DFT results

We ran LAK on r²SCAN geometries on an O atom (bonded to 2 In and 2 Zn; 3.48 Å from the defect) at interstitial H (charge +1; as a hydroxyl; nearest metals Ga at 2.5 Å, Zn at 2.5 Å, Ga at 2.7 Å, Ga at 3.4 Å and In at 3.4 Å) in a-InGaZnO<sub>4</sub> model prepared by cooling at 270 K/ps (remark: such values missed their lab check; a learned potential made the glass) and found that its quadrupole coupling C_Q of ¹⁷O is -1.89 MHz.